Calculations on the (110) surface plane of SrCaMgP2 (space group Cmc21) (8.2 Å film) with TASK yield an IP of 2.8 eV.